Simulation summary

## CuPd(110) coating on LaAlO<sub>3</sub>(10−10)
r2SCAN+rVV10 with HSE06 band edges results
electron Schottky barrier: 2.16 eV

## Bi(0001) coating on Li<sub>2</sub>CO<sub>3</sub>(001)
r2SCAN+rVV10 with HSE06 band edges results
electron Schottky barrier: 3.43 eV

## tetragonal HfH<sub>2</sub>(101) on top of hexagonal WN(10-10)
r2SCAN+rVV10 results
ideal work of separation: 2.81 J m-2
minimum atom–atom distance between film and substrate: 2.14 Å
contact potential difference Φ(HfH<sub>2</sub>) − Φ(WN): -1.31 eV

## NiTe<sub>2</sub>/1L BiOI contact
r2SCAN+rVV10 with HSE06 band edges results
remark: this method failed a lab check: a barrier's change between two contacts, against spectra
hole Schottky barrier: 2.187 eV

## Mo(110) coating on RhSi(001)
r2SCAN+rVV10 results
ideal work of separation: 4.20 J m-2
work of adhesion (lesser of the work of separation and twice the metal surface energy): 4.20 J m-2
angle of contact: 76 deg
metal–substrate distance: 1.99 Å

## rhombohedral ZnPdF<sub>6</sub>(0001) with a hexagonal MoTe<sub>2</sub>(0001) overlayer
r2SCAN+rVV10 with HSE06 band edges results
valence band offset ΔE<sub>v</sub> (positive if lower in ZnPdF<sub>6</sub>): 2.77 eV
conduction band offset ΔE<sub>c</sub> (positive if lower in ZnPdF<sub>6</sub>): 0.08 eV

## PbZr<sub>0.75</sub>Hf<sub>0.25</sub>O<sub>3</sub>–BiScO<sub>3</sub> heterointerface on a (001) BiScO<sub>3</sub> substrate
a dielectric-dependent hybrid + spin-orbit coupling results
remark: this method failed a lab check: barrier for electrons
conduction band offset ΔE<sub>c</sub> (positive if lower in PbZr<sub>0.75</sub>Hf<sub>0.25</sub>O<sub>3</sub>): 0.664 eV

## Ni(111) coating on quartz-structured GeO<sub>2</sub>(0001)
r2SCAN+rVV10 results
remark: this method failed a lab check: a work of adhesion's change between two substrates
ideal work of separation: 0.43 J m-2
work of adhesion (lesser of the work of separation and twice the metal surface energy): 0.43 J m-2
angle of contact: 146 deg

## Ni(111) coating on Si<sub>2</sub>N<sub>2</sub>O(010)
r2SCAN+rVV10 results
metal–substrate distance: 1.52 Å

## rock-salt ThGe(100) on top of orthorhombic FeP<sub>2</sub>(001)
r2SCAN+rVV10 results
minimum atom–atom distance between film and substrate: 2.38 Å
interface dipole potential step ΔV: -1.09 eV

## rhombohedral LaSb<sub>5</sub>O<sub>12</sub>(10-14) with an α-GaF<sub>3</sub>(10-14) overlayer
r2SCAN+rVV10 with HSE06 band edges results
valence band offset ΔE<sub>v</sub> (positive if lower in LaSb<sub>5</sub>O<sub>12</sub>): -3.16 eV
conduction band offset ΔE<sub>c</sub> (positive if lower in LaSb<sub>5</sub>O<sub>12</sub>): -0.11 eV

## P4/mmm Sr2Nb5O9(001) on F-43m TaRuSb(110)
r2SCAN+rVV10 results
minimum atom–atom distance between film and substrate: 2.00 Å
interface dipole potential step ΔV: -3.37 eV

## Si(110)–VSi<sub>2</sub> interface, with As segregated at the interface
r²SCAN results
specific interfacial energy: 1.43 J m-2

## ZnTe(001)–Gd<sub>3</sub>Si<sub>5</sub> interface
r2SCAN with HSE06 band edges results
remark: this method failed a lab check: a barrier's change between two contacts on one III–V crystal; this method failed a lab check: a barrier's change between two nitrides or other such compounds on Si or Ge; 4f levels left out
electron Schottky barrier: 1.28 eV
hole Schottky barrier: 0.68 eV

## a-SiO<sub>2</sub>/largely crystalline HfO<sub>2</sub> with a dipole layer of mixed oxide, 50% B plus 50% Ce
r2SCAN with HSE06's opening results
remark: a learned potential made the glass
calculated slab bandgap: 2.585 eV

## PtRu on amorphous SiO2
r2SCAN with HSE06 band edges results
remark: a learned potential made the glass; doubtful
hole Schottky barrier: 4.314 eV

## AlGaSb<sub>2</sub>(001)–Er interface
r2SCAN with HSE06 band edges results
remark: this method failed a lab check: a barrier's change between two contacts on one III–V crystal; this method failed a lab check: a barrier's change between two nitrides or other such compounds on Si or Ge; 4f levels left out
electron Schottky barrier: -0.01 eV
hole Schottky barrier: 0.86 eV

## AlGaN<sub>2</sub>(0001)–Hf<sub>3</sub>Rh<sub>5</sub> interface
r2SCAN with HSE06 band edges results
remark: this method failed its lab check
electron Schottky barrier: 2.16 eV
hole Schottky barrier: 2.02 eV

## tetragonal Pb<sub>2</sub>ZrTiO<sub>6</sub>(110) [perovskite (100)] with an orthorhombic SiSe<sub>2</sub>(010) overlayer
r2SCAN+rVV10 with HSE06 band edges results
valence band offset ΔE<sub>v</sub> (positive if lower in Pb<sub>2</sub>ZrTiO<sub>6</sub>): -1.09 eV

## Fm-3m Ag(100) on P-31m CaSb2O6(10-12)
r2SCAN+rVV10 results
remark: this method failed a lab check: work of separation
ideal work of separation: 0.97 J m-2

## IrO<sub>2</sub>(110)/1L SnS contact
r2SCAN+rVV10 results
remark: the sheet didn't stay whole
unrelaxed work of separation W<sub>sep</sub>: 2.598 J m-2
interlayer spacing at the contact: 1.534 Å
WF of the contact: 6.084 eV
vacuum level change (sheet-covered minus bare surface): -1.810 eV

## Al<sub>2</sub>O<sub>3</sub> with a largely disordered MgRu metal gate, with 4.5 interfacial O atoms per nm²
r²SCAN results
remark: a learned potential made the glass; this method failed its lab check
gate electrode EWF: 3.805 eV

## c-BN(110)–MoSi<sub>2</sub> interface
r2SCAN with HSE06 band edges results
remark: this method failed its lab check
electron Schottky barrier: 2.88 eV
hole Schottky barrier: 2.91 eV

## Bi in place of Si at the interface of ScSi(010) on Si(001), 1.69×10¹⁴ per cm²
HSE results
remark: a lone dopant may differ; an idealized interface; the same calculation in r2SCAN failed its lab check
E(impurity in ScSi) − E(impurity in Si): -0.46 eV

## Ge(001)–RhTe<sub>2</sub> interface
r2SCAN with HSE06 band edges results
remark: this method failed its lab check
electron Schottky barrier: 0.67 eV
hole Schottky barrier: -0.02 eV

## delafossite PtCoO<sub>2</sub>(0001) on top of orthorhombic K<sub>2</sub>SO<sub>4</sub>(100)
r2SCAN+rVV10 results
minimum atom–atom distance between film and substrate: 2.16 Å
interface dipole potential step ΔV: 3.91 eV

## Co3Si on amorphous HfO2
r²SCAN results
remark: a learned potential made the glass
Φ<sub>m</sub> of the separated electrode: 4.311 eV
unrelaxed work of separation: 1.805 J m-2

## tetragonal MgSiAs<sub>2</sub>(110) with a cubic GaAs(110) overlayer, lattice match 2
r2SCAN+rVV10 results
remark: this method missed its lab check
valence band offset ΔE<sub>v</sub> (positive if lower in MgSiAs<sub>2</sub>): 0.52 eV
conduction band offset ΔE<sub>c</sub> (positive if lower in MgSiAs<sub>2</sub>): 0.00 eV

## Hf(10-10)/1L MoTe<sub>2</sub> contact
r2SCAN+rVV10 results
unrelaxed work of separation W<sub>sep</sub>: 1.734 J m-2
interlayer spacing at the contact: 2.409 Å
WF of the contact: 4.004 eV
vacuum level change (sheet-covered minus bare surface): 0.398 eV

## orthorhombic MoGe<sub>2</sub>(101) on top of orthorhombic ScAlO<sub>3</sub>(001)
r2SCAN+rVV10 results
minimum atom–atom distance between film and substrate: 2.11 Å
interface dipole potential step ΔV: 0.34 eV

## NaCl-type TbAs(100) on top of tetragonal HgCdTe<sub>2</sub>(001) [zincblende (100)]
r2SCAN+rVV10 results
minimum atom–atom distance between film and substrate: 2.72 Å
interface dipole potential step ΔV: -0.49 eV

## graphite/1L antimonene contact
r2SCAN+rVV10 with HSE06 band edges results
remark: this method failed a lab check: a barrier's change between two contacts, against spectra
electron Schottky barrier: 1.197 eV
hole Schottky barrier: 0.272 eV